First-principles data

crystal & symmetry & system & theory & remark & total spin-up minus spin-down population of the C atoms [electrons] & total spin-up minus spin-down population of the Rh atoms [electrons] & total spin-up minus spin-down population of the Si atoms [electrons] \\
\hline
3C-SiC & F$\bar{4}$3m & Rh-for-Si substitution (Rh$_\text{Si}$), 3C stacking, Q = -1 e, electron spin 1, symmetry ≈ Cs & PBEsol on HSE06 geometries & the ground state is unsure & 0.77 & 0.27 & 0.97 \\